unsupported 8-cation-layer Hf0.5Zr0.5O2 (112) slab cleaved from the tetragonal P42/nmc phase, indexed on a 3.6 × 3.6 × 5.2 Å cell, Hf and Zr in alternate planes, with 2 H2O taken up on each face per 37 Å² cell / r²SCAN+rVV10 (remark: not checked against measurements; it may have no barrier to the lower form; sensitive to the arrangement of H; only metastable) / spacing between cation layers 1 and 2 (counted from the face with the higher vacuum level) 1.693 Å / spacing between cation layers 2 and 3 (counted from the face with the higher vacuum level) 1.912 Å / spacing between cation layers 3 and 4 (counted from the face with the higher vacuum level) 1.786 Å / spacing between cation layers 4 and 5 (counted from the face with the higher vacuum level) 1.828 Å / spacing between cation layers 5 and 6 (counted from the face with the higher vacuum level) 1.801 Å / spacing between cation layers 6 and 7 (counted from the face with the higher vacuum level) 1.888 Å
Ru(0001) with no preadsorbed species, band of the C-C stretch of CH bonded to two C and Ru (mixed with the bend of CH bonded to two C and Ru; the 3rd highest in wavenumber of 3 such; one mode per cell) at the reacting site before the step C5H5* → C5H4* + H* (earlier: Cp is adsorbed alone), 1.0 nm² cell / r²SCAN+rVV10 (remark: not checked against measurements) / infrared intensity (per cell, field normal to the surface) 0.0 km/mol
BN [No. 216], K in an interstitial position / DD-RSH-CAM (remark: the guest may have taken a host atom's site; this charge state isn't settled) / distance from the K atom to its nearest neighbour, N (charge -2) 2.01 Å / distance from the K atom to its nearest neighbour, N (charge -3) 2.01 Å
fcc Cu Σ7 (111) twist boundary with Si, substituting for Cu, 0.86 solute atoms per nm² / LAK + Landauer transport (remark: the same calculation in r2SCAN missed its lab check on pure metals' clean boundaries; the solute changed the boundary's structure; may not be converged) / specific resistance added to the clean boundary's 0.005 fΩ m² / specific resistance 0.110 fΩ m² / mean electron reflection probability 10.9 % / Landauer conductance per area 0.9936 ×10¹⁵ S/m²
GaN, Sc–Cd complex (Sc_Ga–Cd_Ga), charge 0, spin 1/2, about Cs symmetry, nucleus: Sc with 4 N at 2.04 to 2.07 Å, part of the defect, 5.2 Å from the atom with the most spin / PBEsol on HSE06 geometries / net spin on the atom (in its Voronoi cell) 0.008 electrons
a-InGaZnO (In:Ga:Zn = 2:2:1), O atom (of a hydroxyl; neighbours In at 2.16 Å (which has 5 O), In at 2.24 Å (6 O), In at 2.30 Å (6 O); H at 1.020 Å; 1.02 Å from the defect) at interstitial H (charge +1; as a hydroxyl; nearest metals In at 2.3 Å, In at 2.6 Å, In at 2.7 Å, In at 2.7 Å and Ga at 3.0 Å), 1 eV broadening, energy scale calibrated to ZnO's measured peak / r²SCAN with a full core hole (remark: such values missed their lab check; a learned potential made the glass; includes a lasting rearrangement of the glass) / onset of the O K-edge absorption (where the cross-section reaches 0.25 Mb) 533.06 eV / centroid of the O K-edge absorption (over 528 to 548 eV) 539.40 eV / peak energy of the O K-edge absorption (1st of 3 peaks) 534.6 eV / peak energy of the O K-edge absorption (2nd of 3 peaks) 539.9 eV / peak energy of the O K-edge absorption (3rd of 3 peaks) 545.4 eV
amorphous HfO2 surface carrying 6.7 × 10¹⁴ OH/cm², band of the torsion of OH bonded to Hf (mixed with the antisymmetric Hf-O stretch of OH bonded to two Hf; the lower in wavenumber of 2 such; one mode per cell), 1.2 nm² cell / rev-vdW-DF2 (remark: such values missed their lab check in r2SCAN+rVV10; one small patch, and a learned potential made the glass; less sure, as it couples to atoms that were held) / harmonic wavenumber 369 cm-1
Ir(111) with no preadsorbed species, band of the symmetric C-H stretch of CH2 bonded to C and Zn (one mode per cell) at the reacting site after the step ZnEt2 → ZnEt* + Et*, 1.0 nm² cell / DFT-PBEsol (remark: the product may have lower forms) / mean length of the stretching bonds 1.105 Å
reactant complex of the gas-phase abstraction Cu(P(CH3)3)Cp + CH3 → Cu(P(CH2)(CH3)2)Cp + CH4, doublet / PBE0-D3(BJ)//ωB97X-D3(BJ) (remark: not checked against measurements) / enthalpy at 298 K relative to the separated reactants -7.6 kJ/mol
a-Al2O3 on a-InGa3Zn2O8, Ga vacancy with added H (charge 0; 1.5 Å into the amorphous InGa3Zn2O8 from the interface; nearest its centre are O at 1.0 Å, Zn at 1.2 Å and H at 1.7 Å) in a stack / PBEsol on HSE06 geometries (remark: atoms' shifts narrowly missed their lab check; one small model of the interface; includes a wider rearrangement of the stack; atoms move off their sites) / initial-state O 1s binding-energy shift caused by the defect (one atom 3.6 Å from the defect's centre) -1.07 eV / initial-state Ga 2p binding-energy shift caused by the defect (one atom 3.6 Å from the defect's centre) 0.15 eV / initial-state Al 2p binding-energy shift caused by the defect (one atom 3.8 Å from the defect's centre) 0.03 eV / initial-state O 1s binding-energy shift caused by the defect (one atom 3.9 Å from the defect's centre, the lower in value of 2 sorts there) 0.06 eV / initial-state O 1s binding-energy shift caused by the defect (one atom 3.9 Å from the defect's centre, the higher in value of 2 sorts there) 0.19 eV / initial-state Ga 2p binding-energy shift caused by the defect (one atom 4.4 Å from the defect's centre) 0.31 eV
reaction of adsorbed cyclo[C(O)CH2CH2CCHCH2CH2CH] with adsorbed O to adsorbed cyclo[C(O)CCH2CH2CHCCH2CH2] and OH on Pt(111) / harmonic transition-state theory on r²SCAN+rVV10//rev-vdW-DF2 (remark: the same calculation in rev-vdW-DF2 missed its lab check on barriers) / log10 of the forward rate constant in s⁻¹ (200 °C, per site at unit coverages) 1.8 / log10 of the forward rate constant in s⁻¹ (300 °C, per site at unit coverages) 3.7 / log10 of the forward rate constant in s⁻¹ (400 °C, per site at unit coverages) 5.1 / log10 of the backward rate constant in s⁻¹ (300 °C, per site at unit coverages) 2.6
bare Mo(110), band of the Pt-C stretch of CH3 bonded to Pt (mixed with the Pt-C stretch of CH3 bonded to two Mo and Pt; one mode per cell) at the reacting site after the step Pt(MeCp)Me3 → Pt(MeCp)Me2* + Me*, 1.1 nm² cell / rev-vdW-DF2 (remark: such values missed their lab check in r2SCAN+rVV10; other bonds also changed, which the equation doesn't show; the product may have lower forms) / harmonic wavenumber 464 cm-1
amorphous SiO2 surface carrying 4.1 × 10¹⁴ OH/cm², band of the bend of OH bonded to Si (mixed with the motion of the slab's own bonds; Si-O stretch of OH bonded to Si; the 2nd highest in wavenumber of 3 such; one mode per cell) at the reacting site before the step O-H* + SiMe3(OEt) → O-SiMe2(OEt)* + CH4, 1.5 nm² cell / DFT-PBEsol (remark: not checked against measurements; one small patch, and a learned potential made the glass; less sure, as it couples to atoms that were held) / infrared intensity (per cell, field normal to the surface) 55 km/mol
one In adatom on free-standing monolayer 1H-MoS2 with two S vacancies, one per face at the closest possible separation, under 2% biaxial tensile strain / rev-vdW-DF2 on r²SCAN+rVV10 geometries (remark: the same calculation in r2SCAN+rVV10 missed its lab check) / binding energy (at its deepest site, against the free atom, positive if bound) 2.52 eV / energy relative to the free atom (at the transition state for passing through) 0.44 eV / energy relative to an adatom on the pristine sheet (at its deepest site) -0.94 eV / energy relative to an adatom on the pristine sheet (at the transition state for passing through) 2.01 eV
amorphous In-Ga oxide (In:Ga = 1:5), Ga atom (bonded to 4 O; 3.68 Å from the defect) at an O vacancy holding one H (charge +1; as H on metal; the missing O was bonded to 1 In and 2 Ga; nearest metals Ga at 1.9 Å, Ga at 2.1 Å, In at 2.2 Å, Ga at 3.6 Å and Ga at 3.6 Å) / DFT-r2SCAN (remark: such values missed their lab check; a learned potential made the glass) / quadrupole coupling C_Q of ⁷¹Ga 12.7 MHz / field-gradient asymmetry η 0.66
a-InGaZnO (In:Ga:Zn = 2:1:3), O atom (bonded to 1 In and 3 Zn; 2.60 Å from the defect) at interstitial H (charge -1; as H on metal; nearest metals Zn at 1.7 Å, In at 1.8 Å, Zn at 2.7 Å, Zn at 2.8 Å and Zn at 3.0 Å) / HSE06 on r²SCAN geometries (remark: such values missed their lab check; a learned potential made the glass; usually not the lowest form at this charge; includes a lasting rearrangement of the glass) / quadrupole coupling C_Q of ¹⁷O -2.06 MHz
AlP:Si (F-43m, [Si] = 1.5×10²¹ cm⁻³, 6.25% of the Al sublattice), periodic array of neutral dopants, at the undoped r2SCAN lattice, no spin-orbit coupling / LAK on r²SCAN geometries (remark: the same calculation in HSE06 missed its lab check) / calculated change in the band gap (undoped host with as many electrons in jellium) -0.013 eV / optical effective mass (undoped host with as many electrons in jellium) 0.483 m_e / unscreened plasma energy (undoped host with as many electrons in jellium) 2.08 eV
one Re atom on suspended single-layer 1T-PtS2 with a closest-spaced pair of V_S, one per face / rev-vdW-DF2 on r²SCAN+rVV10 geometries (remark: not checked against measurements; may not be converged; the empty opening is metastable; a lower state that displaces an atom of the sheet isn't counted) / barrier to pass through the sheet from its deepest site 1.47 eV
ZrN [Fm-3m], interstitial S, S takes a site of N and pushes that atom out, under 1 bar of S2, if no compound forms / PBEsol on rescaled r²SCAN geometries (remark: not checked against measurements; the lowest interstitial has a host atom off its site, which may take a high barrier to reach; in the undisturbed crystal it would dissolve less, bind to vacancies much more strongly and perhaps move faster; the small cell strains the interstitial, raising its energy) / log10 of the solubility in S atoms per host atom (100 °C) -66.9 / log10 of the solubility in S atoms per host atom (400 °C) -39.0 / log10 of the solubility in S atoms per host atom (800 °C) -25.9
Na/Al co-substituted ZnO in the layered hexagonal phase, kept flat, with cation-site fractions of 25% and 25%, respectively, stress-free, one quasi-random Zn24Na12Al12O48 cell / r²SCAN+rVV10 / mean Bader charge of Zn 1.30 e / mean Bader charge of Na 0.85 e / mean Bader charge of Al 2.57 e / mean Bader charge of O -1.50 e
AlN, Mg–B complex (Mg_Al–B_Al), charge 0, spin 1/2, about Cs symmetry, nucleus: B with 3 N at 1.47 to 1.54 Å, part of the defect, 2.77 Å from the atom with the most spin / DFT-HSE06 (remark: in a test radical the isotropic part was over 25% off the all-electron value) / isotropic ¹¹B hyperfine coupling a -0.29 MHz / axial ¹¹B hyperfine coupling b (A∥ = a + 2b) 0.67 MHz
SiMe2(NMe2)2 adsorbed on amorphous Al2O3 with 7.2 F per nm², coverage 0.90 per nm², intact / RPBE-D3//r²SCAN+rVV10 (remark: not checked against measurements; one small patch, and a learned potential made the glass; the surface is metastable, as it has a lower form) / adsorption energy (negative if bound) -1.77 eV
OH/H-terminated Ge(100)-(2×1) (one of each per dimer, all OH on the same side of the dimer row), Xe atom (no bond to the surface) of reacted XeF2 (split into Xe (with no bond to the surface) and 2 × F (on Ge)), coverage 0.78 per nm² / PBEsol ΔSCF on r²SCAN+rVV10 geometries (remark: its lab check passed, but had no case like this; other products may be lower) / core-level Xe 3d5/2 binding energy (from the vacuum level of the adsorbate-free surface, calibrated to one measured line) 675.04 eV
Hf [No. 194], diffusion of interstitial Pd / optB86b-vdW on r²SCAN geometries (remark: not checked against measurements; activation energies built on it missed their lab check) / migration barrier (within the (001) plane) 0.03 eV / migration barrier (in all three dimensions) 0.10 eV
InGaZnO4 [No. 10], vacancy–Hf complex (V_Ga–Hf_In), with its cations ordered, on the In site with 6 O neighbours at a mean 2.19 Å, net spin 3 μB at charge +3 and 2 μB at charge +2 / DFT-HSE06 (remark: the same atoms are lower as another defect; the spin is unsure; the carrier changes its orbital on the way; from an extrapolated curve; such barriers missed their lab check, and real ones can be far lower) / classical capture barrier from the configuration-coordinate curves (electron capture at charge +3) 0.34 eV
thermal ALD of tungsten films on W(110) from W(CO)6, with H2O2 as the second reactant, doses: 10 Pa for 2 s then 100 Pa for 10 s, with 5 s purges / a mean-field microkinetic model on optB88-vdW//rev-vdW-DF2 (worse than guessing on published processes) (remark: this model missed its lab check; the model has no sink for the precursor's carbon, so any that stays limits growth; no sign that the precursor is stable; saturation is unsure, as dense layers rebuild the surface) / highest temperature of the ALD window (scanned from 50 to 400 °C) 325 °C
bare (111)-oriented rhodium surface, ordered monolayer of the alkyne C12H5F17 (R-C≡CH → RCC* + ½ H2, R = 1H,1H,2H,2H-perfluorodecyl), 3.22 molecules per nm², 2 per cell / rev-vdW-DF2 (remark: not checked against measurements) / reaction energy per molecule (from the uncoated surface and the gas, negative if favourable) -2.68 eV / reaction energy per area (from the uncoated surface and the gas, negative if favourable) -8.6 eV/nm² / work function of the uncoated surface 5.45 eV
bare GaAs(110), reaction Si2H6(g) → SiH3* + SiH3* (dissociative adsorption; SiH3 goes to the Ga atom and SiH3 to the As atom) at two bonded surface atoms (bare Ga and bare As), 1.35 nm² cell / r²SCAN+rVV10 (remark: this method missed its lab check on barriers) / activation barrier (from the adsorbed state) 1.26 eV / transition-state energy (relative to the separated reactants) 0.81 eV / reverse barrier 1.84 eV / overall barrier (largest rise from any state to a later one) 1.26 eV
net deposition reaction of MoSi2(s) from Mo(N(CH3)2)4(g) and 2 SiH3CH3(g), releasing 4 CH3NCH2(g), 4 H2(g) and 2 CH4(g) / rev-vdW-DF2 (remark: this method missed its lab check, putting depositions too far uphill) / electronic reaction energy 0.93 eV / reaction free energy with each gas at 1 bar (200 °C) -4.05 eV / reaction free energy with each gas at 1 bar (300 °C) -4.96 eV / reaction free energy with each gas at 1 bar (400 °C) -5.86 eV
Si2Cl6 on clean Pd(111), coverage 0.95 per nm², reacted: split into SiCl3 (on Pd), 2 × Cl (on Pd) and SiCl (on Pd), 1 Si-Si and 2 Si-Cl bonds opened / rev-vdW-DF2 (remark: the same calculation in r2SCAN+rVV10 missed its lab check; other products may be lower) / reactive adsorption energy from the gas (negative if exothermic) -3.99 eV
amorphous In-Ga oxide (In:Ga = 1:2), Ga atom (with a share of the trapped electrons; neighbours O at 1.87, 1.88 and 1.90 Å; nearest metal In at 2.51 Å; 2.92 Å from the defect) at an O vacancy holding one H (charge -1; as H on metal; the missing O was bonded to 3 Ga; nearest metals Ga at 1.6 Å, Ga at 2.1 Å, Ga at 2.9 Å, In at 3.1 Å and In at 3.4 Å) / DFT-r2SCAN (remark: not checked against measurements; a learned potential made the glass; metals trap two of the electrons, and in HSE06 such forms are almost never as stable as charge +1; includes a lasting rearrangement of the glass; without the cell's charged background, about 0.2 eV higher per unit of positive charge; with the core hole its sign may differ) / initial-state Ga 1s binding-energy shift (relative to its element's mean in the defect-free film) 0.38 eV / initial-state Ga 1s binding-energy shift (relative to the same atom without the defect) 0.29 eV
bare Cu2O(111) slab, recoil ejection of O from the surface, kick along the outward normal to the O atom, which has 3 O-Cu bonds to the surface and lies 0.01 Å below the highest atom, 1.24 nm² cell at 0 K, one trajectory after a recoil of 7.197 eV / r²SCAN molecular dynamics / greatest force pulling the O back 5.07 eV/Å / rise of the O at the greatest force 0.89 Å / angle of its flight from the normal (as the O comes clear) 10 degrees / kinetic energy of its lateral motion (as the O comes clear) 0.01 eV / kinetic energy of the slab (as the O comes clear) 0.54 eV / largest displacement in the slab (as the O comes clear) 0.49 Å